Simulation summary

DFT-PBE gives PtNiSi2 [Pmc2_1] a volume of 13.8 A^3/atom.

DFT-PBEsol predicts that a sheet of Sn2SSe has a lattice parameter a of 4.133 Å, a unit-cell edge length b of 4.208 Å, an avg. NN distance r_NN of 2.626 Å and a height difference Δz between the highest and lowest atoms of 2.748 Å.

SCAN gives Y2SSe2 [P-6m2] ((0001)-plane biaxial strain: +1%) a calculated minimum direct band gap of 1.966 eV.

HSE06@PBE predicts that In2Al4P3As3 [Cm] has a calculated minimum direct band gap of 2.321 eV.